Task: estimate the HSE06 hybrid DFT result for the (Mg_Zr + Ge_Zr) complex in monoclinic ZrO2 (P2_1/c, No. 14) (charge -1, spin 1/2, about C1 symmetry, nucleus: Zr with 7 O at 2.05 to 2.31 Å, 3.64 Å from the atom with the most spin) (remark: this charge is never the stable one; the isotropic part is numerically unsure by about 3 MHz; the isotropic part lacks core polarization).
Answer: ⁹¹Zr hyperfine interaction tensor eigenvalue closest to zero 0.49 MHz, zirconium-91 principal hyperfine coupling (intermediate in magnitude) 3.39 MHz and ⁹¹Zr principal hyperfine coupling constant of largest magnitude 3.78 MHz